First-principles data

[DFT-r2SCAN] cubic BN (F-43m) with S on 3.12% of the N sites (2.7×10²¹ cm⁻³), periodic array of neutral dopants, at the undoped r2SCAN lattice (remark: not checked against measurements): mean linear eigenstrain of the cell = 0.876 %, (Δa/a)/N_dopant = 3.30 Å3, theoretical band gap change due to dopant-induced lattice strain alone = -0.034 eV
[DFT-r2SCAN] wurtzite CdS (P63mc) with Br on 2.78% of the S sites (5.5×10²⁰ cm⁻³), periodic array of neutral dopants, at the undoped r2SCAN+rVV10 lattice (remark: not checked against measurements): mean linear eigenstrain of the cell = 0.370 %, c-axis strain ε_c for an unconstrained cell = 0.490 %, in-plane lattice strain (⊥ c) on relaxing the cell = 0.310 %, (Δa/a)/N_dopant = 6.68 Å3, theoretical band gap change due to dopant-induced lattice strain alone = -0.031 eV
[DFT-r2SCAN] BAs (F-43m) with Be on 1.56% of the B sites (5.7×10²⁰ cm⁻³), periodic array of neutral dopants, at the undoped r2SCAN lattice (remark: not checked against measurements): mean linear eigenstrain of the cell = 0.103 %, (Δa/a)/N_dopant = 1.80 Å3, theoretical band gap change due to dopant-induced lattice strain alone = 0.003 eV
[DFT-r2SCAN] InAs (F-43m) with Sn on 3.12% of the As sites (5.6×10²⁰ cm⁻³), periodic array of neutral dopants, at the undoped r2SCAN+rVV10 lattice (remark: not checked against measurements): mean linear eigenstrain of the cell = 0.243 %, (Δa/a)/N_dopant = 4.37 Å3, theoretical band gap change due to dopant-induced lattice strain alone = -0.040 eV
[DFT-r2SCAN] BAs (F-43m) with 3.12% of the B atoms replaced by Cd (1.1×10²¹ cm⁻³), periodic array of neutral dopants, at the undoped r2SCAN lattice (remark: not checked against measurements): mean linear eigenstrain of the cell = 0.852 %, (Δa/a)/N_dopant = 7.47 Å3, theoretical band gap change due to dopant-induced lattice strain alone = 0.027 eV
[DFT-r2SCAN] wurtzite CdSe (P6₃mc) in which 2.78% of the Cd sites hold Al, a dopant density of 4.9×10²⁰ cm⁻³, periodic array of neutral dopants, at the undoped r2SCAN+rVV10 lattice (remark: not checked against measurements): mean linear eigenstrain of the cell = -0.038 %, c-axis strain ε_c for an unconstrained cell = 0.074 %, in-plane lattice strain (⊥ c) on relaxing the cell = -0.094 %, (Δa/a)/N_dopant = -0.78 Å3, theoretical band gap change due to dopant-induced lattice strain alone = -0.001 eV
[DFT-r2SCAN] GaP (F-43m) with 6.25% of the Ga atoms replaced by Ge (1.5×10²¹ cm⁻³), periodic array of neutral dopants, at the undoped r2SCAN lattice (remark: not checked against measurements; rough, as the carriers share unlike valleys): mean linear eigenstrain of the cell = 0.122 %, (Δa/a)/N_dopant = 0.79 Å3, theoretical band gap change due to dopant-induced lattice strain alone = 0.006 eV
[DFT-r2SCAN] F-43m SiGe containing 3.7×10²⁰ cm⁻³ of Mg_Si defects (1.56% of Si sites), ordered alloy, periodic array of neutral dopants, at the undoped r2SCAN lattice (remark: not checked against measurements): mean linear eigenstrain of the cell = 0.125 %, (Δa/a)/N_dopant = 3.40 Å3, theoretical band gap change due to dopant-induced lattice strain alone = 0.006 eV